## Sc2MnTeO8 (space group Cmmm)
PBEsol+DMFT results
largest paramagnetic-state d-shell local moment at long times: 2.995 Bohr magnetons
max. instantaneous d moment: 3.189 Bohr magnetons